Calculations on ordered Mg0.5Hg0.5Se(100) (Pna21) (3.7 Å film) with r²SCAN yield a surface energy γ of 0.3 J m-2. With r²SCAN, we obtain for double perovskite AlCa2NbO6(010) (10.8 Å film) a surface energy γ of 1.5 J m-2. With rev-vdW-DF2, we obtain for Ag2GaSiSr(100) (I4mm) (6.7 Å film) (remark: doubtful: it includes the strain energy of another functional's geometry) a surface energy γ of 1.1 J m-2. With SevenNet-0 (machine-learned potential), we obtain for Al5CoCu4(100) (C2/m) (10.0 Å film) a surface energy γ of 1.3 J m-2. Calculations on PtTa(110) (P4/mmm) (13.8 Å film) with r2SCAN+SOC yield a surface energy γ of 2.8 J m-2. Calculations on LuPPt(11-20) (P-6m2) (10.1 Å film) with GGA-PBEsol yield a surface energy γ of 1.6 J m-2. With LDA, we obtain for GeRhTi(11-20) (P63/mmc) (8.6 Å film) (remark: doubtful: it includes the strain energy of another functional's geometry) a surface energy γ of 2.1 J m-2. With LDA, we obtain for the (010) surface of Ti2Se3 (P21/m) (5.3 Å film) (remark: doubtful: it includes the strain energy of another functional's geometry) a surface energy γ of 1.0 J m-2.